Calculated properties

With r2SCAN with HSE06 band edges, we obtain for Pt on Be's site in wurtzite BeO (P63mc) a 0–0 transition energy for electron capture starting from charge state 0 of 4.79 eV, a d_FC (electron capture, initial charge state 0) of 1.05 eV, a mean phonon energy E_ph for capture of an electron by the 0 charge state of 106 meV, a lower limit of the Huang-Rhys parameter for electron capture at q = 0 of 9.9, a classical activation energy for non-radiative electron capture by a centre of charge 0 of 3.36 eV and an emission FWHM at room temperature for electron capture in charge state 0 of 0.80 eV. With DD-RSH-CAM, we obtain for a Zr dopant on an In site (Zr_In) in ordered In0.5Al0.5P (P-4m2) (remark: a lower state may be missing; this method missed its lab check on levels) a zero-phonon line energy E_ZPL for capture of a hole by the defect with charge 0 of 1.55 eV, a relaxation energy E_rel (hole capture, initial charge 0) of 0.17 eV, an average vibrational quantum for hole capture by a center of charge 0 of 42 meV, a lower bound to the Huang-Rhys S factor for hole capture at a centre in charge state 0 of 4.0, a ΔE_b (classical, nonradiative hole capture, q = 0) of 2.85 eV and a free-to-bound emission peak (radiative hole capture, initial q = 0) of 1.38 eV. Calculations on a Ti dopant on a Mg site (Ti_Mg) in ordered Mg0.75Cd0.25Te (P-43m) (ordered phase of the alloy) with DD-RSH-CAM (remark: this method missed its lab check on levels) yield a 0–0 transition energy for electron capture starting from charge state +1 of 2.25 eV, a d_FC (electron capture, initial charge state +1) of 0.34 eV, a mean phonon energy E_ph for capture of an electron by the +1 charge state of 22 meV, a lower limit of the Huang-Rhys parameter for electron capture at q = +1 of 15.5, a classical activation energy for non-radiative electron capture by a centre of charge +1 of 2.68 eV and a PL peak position for radiative electron capture by the +1 charge state of 1.91 eV. With DD-RSH-CAM, we obtain for a W dopant on a Zn site (W_Zn) in ordered Mg0.5Zn0.5O (Pmc2_1) (ordered phase of the alloy) a zero-phonon line energy E_ZPL for capture of a hole by the defect with charge +2 of 3.08 eV, a relaxation energy E_rel (hole capture, initial charge +2) of 1.27 eV, an average vibrational quantum for hole capture by a center of charge +2 of 81 meV, a lower bound to the Huang-Rhys S factor for hole capture at a centre in charge state +2 of 15.7, a ΔE_b (classical, nonradiative hole capture, q = +2) of 0.64 eV and a free-to-bound emission peak (radiative hole capture, initial q = +2) of 1.81 eV. Calculations on the B interstitial (B_i) in CuAu-I Ga0.5Al0.5As (ordered phase of the alloy) with DD-RSH-CAM (remark: a lower state may be missing; a charge may not be stable; this method missed its lab check on levels) yield a zero-phonon line energy E_ZPL for capture of a hole by the defect with charge 0 of 1.35 eV and a relaxation energy E_rel (hole capture, initial charge 0) of 0.84 eV. With DD-RSH-CAM, we obtain for a B dopant on a Ga site (B_Ga) in alpha-GaN a 0–0 transition energy for electron capture starting from charge state +1 of 2.89 eV, a d_FC (electron capture, initial charge state +1) of 1.24 eV, a mean phonon energy E_ph for capture of an electron by the +1 charge state of 46 meV, a lower limit of the Huang-Rhys parameter for electron capture at q = +1 of 27.1, a classical activation energy for non-radiative electron capture by a centre of charge +1 of 0.55 eV and a PL peak position for radiative electron capture by the +1 charge state of 1.65 eV. With HSE06, we obtain for Bi on Al's site in Ga3AlP4 (P-43m) (an ordered alloy) a zero-phonon line energy E_ZPL for capture of a hole by the defect with charge 0 of 1.23 eV, a relaxation energy E_rel (hole capture, initial charge 0) of 0.14 eV, an average vibrational quantum for hole capture by a center of charge 0 of 37 meV, a lower bound to the Huang-Rhys S factor for hole capture at a centre in charge state 0 of 3.7, a ΔE_b (classical, nonradiative hole capture, q = 0) of 2.20 eV and a free-to-bound emission peak (radiative hole capture, initial q = 0) of 1.09 eV. Calculations on an Ir dopant on a Hf site (Ir_Hf) in HfO2 (P4_2/nmc) with HSE06 yield a zero-phonon line energy E_ZPL for capture of a hole by the defect with charge -1 of 3.18 eV, a relaxation energy E_rel (hole capture, initial charge -1) of 1.18 eV, an average vibrational quantum for hole capture by a center of charge -1 of 60 meV, a ΔE_b (classical, nonradiative hole capture, q = -1) of 0.84 eV, a free-to-bound emission peak (radiative hole capture, initial q = -1) of 2.00 eV and a 300 K emission peak width (FWHM) for capture of a VBM hole by the -1 charge state of 0.69 eV. With r2SCAN with HSE06 band edges, we obtain for a Ni dopant on a Sc site (Ni_Sc) in cubic Sc2O3 (Ia-3) (lattice site of multiplicity 8 and Wyckoff letter a, bonded to 6 O, bond lengths averaging 2.12 Å) (remark: this method missed its lab check on levels) a 0–0 transition energy for electron capture starting from charge state 0 of 3.73 eV, a d_FC (electron capture, initial charge state 0) of 1.12 eV, a mean phonon energy E_ph for capture of an electron by the 0 charge state of 68 meV, a lower limit of the Huang-Rhys parameter for electron capture at q = 0 of 16.5, a classical activation energy for non-radiative electron capture by a centre of charge 0 of 1.51 eV and an emission FWHM at room temperature for electron capture in charge state 0 of 0.70 eV. With r2SCAN with HSE06 band edges, we obtain for a vanadium dopant on an In site in ordered In0.25Al0.75P (P-43m) (ordered phase of the alloy) (remark: this method missed its lab check on levels) a zero-phonon line energy E_ZPL for capture of a hole by the defect with charge -1 of 2.06 eV, a relaxation energy E_rel (hole capture, initial charge -1) of 0.17 eV, an average vibrational quantum for hole capture by a center of charge -1 of 38 meV, a lower bound to the Huang-Rhys S factor for hole capture at a centre in charge state -1 of 4.4, a ΔE_b (classical, nonradiative hole capture, q = -1) of 5.32 eV and a 300 K emission peak width (FWHM) for capture of a VBM hole by the -1 charge state of 0.24 eV. Calculations on a Ca dopant on a Mo site (Ca_Mo) in 2H-MoSe2 with r2SCAN+rVV10 with HSE06 band edges yield a zero-phonon line energy E_ZPL for capture of a hole by the defect with charge -2 of 0.89 eV, a relaxation energy E_rel (hole capture, initial charge -2) of 0.04 eV and a 300 K emission peak width (FWHM) for capture of a VBM hole by the -2 charge state of 0.11 eV. With DD-RSH-CAM, we obtain for Ru on Zn's site in Zn4SeS3 (P-43m) (an ordered alloy) a zero-phonon line energy E_ZPL for capture of a hole by the defect with charge -1 of 2.60 eV, a relaxation energy E_rel (hole capture, initial charge -1) of 0.23 eV, an average vibrational quantum for hole capture by a center of charge -1 of 29 meV, a lower bound to the Huang-Rhys S factor for hole capture at a centre in charge state -1 of 8.0, a ΔE_b (classical, nonradiative hole capture, q = -1) of 5.99 eV and a free-to-bound emission peak (radiative hole capture, initial q = -1) of 2.37 eV.